DFT results

Zn2MoO4 [C2/c] by DFT-r2SCAN (remark: doubtful: the cell may not be fully relaxed) -> directionally averaged hole effective mass (harmonic mean) 0.367 m_0
K2NiF4-type Ca2GeO4, +1.5% (100) biaxial strain, out-of-plane dimension fixed by DFT-r2SCAN -> directionally averaged hole effective mass (harmonic mean) 1.319 m_0, median photon energy of the optical transitions 9.560 eV, energy difference ΔE with respect to the unstrained lattice 5.469 meV atom⁻¹, mean in-plane normal stress in the tension-positive convention 5.385 GPa
CaZn7O8 [P3m1] by r2SCAN+rVV10 -> directionally averaged hole effective mass (harmonic mean) 0.709 m_0
PbCdS2 [P3m1], at 1 gigapascals by DFT-r2SCAN (remark: doubtful) -> directionally averaged hole effective mass (harmonic mean) 0.684 m_0
Nb9AsO25 [P4/n], -1.5% uniaxial strain along [110] by DFT-r2SCAN -> directionally averaged hole effective mass (harmonic mean) 3.787 m_0, energy difference ΔE with respect to the unstrained lattice 2.096 meV atom⁻¹, σ (uniaxial, tension positive) -3.308 GPa
C6Br4O6Ru2 [C2/m], shear strain of +2.4% between the [100] and [010] directions by GAM (remark: doubtful) -> directionally averaged hole effective mass (harmonic mean) 5.831 m_0
ordered SnSe0.5Te0.5 [Pmn21], +2.4% axial strain along [100] at fixed cross-section by DFT (LDA) -> directionally averaged hole effective mass (harmonic mean) 0.357 m_0
K4Cu2AsSb [Amm2] by revTPSS -> directionally averaged hole effective mass (harmonic mean) 1.490 m_0
Tl2RbAsF6 [Fm-3m] by DFT (LDA) -> directionally averaged hole effective mass (harmonic mean) 1.578 m_0
MgSn3O4 [I4mm], shear strain of +2.4% between the [110] and [001] directions by r2SCAN+D3(BJ) -> directionally averaged hole effective mass (harmonic mean) 0.931 m_0, energy difference ΔE with respect to the unstrained lattice 0.553 meV atom⁻¹, shear stress τ 0.428 GPa
Mg4P2ClI [R-3m] by DFT-r2SCAN -> directionally averaged hole effective mass (harmonic mean) 0.460 m_0
Cd5Pb2S6Se [R3m] by DFT (LDA) -> directionally averaged hole effective mass (harmonic mean) 1.077 m_0
Ga2AlP3 [Cm], at 2 GPa by DFT-r2SCAN -> directionally averaged hole effective mass (harmonic mean) 0.337 m_0
Li2ZnSnS4 [P-42c] by DFT-PBEsol -> directionally averaged hole effective mass (harmonic mean) 0.563 m_0
NaBiTi2O6 [C2/c] by optPBE-vdW -> directionally averaged hole effective mass (harmonic mean) 4.122 m_0
MgAl2GeO6 [R3], on the lattice of MgAl2SnO6 by DFT-PBEsol -> directionally averaged hole effective mass (harmonic mean) 2.110 m_0